- adsorbate-free Ta(110), surface Ta atom (bonded to 10 Ta, and to Cl of the adsorbate; 0.1 Å above the adsorbate-free surface's top heavy atom; one of 6 alike) beside reacted Cl2 (split into 2 × Cl (on Ta)), coverage = 0.81/nm2: PBEsol ΔSCF on r2SCAN+rVV10 geometries (remark: other products may be lower) core-level Ta 4f7/2 binding energy (from the Fermi level, calibrated to one measured line) 22.04 eV, core-level Ta 4f7/2 binding-energy shift (relative to the substrate's own line) 0.47 eV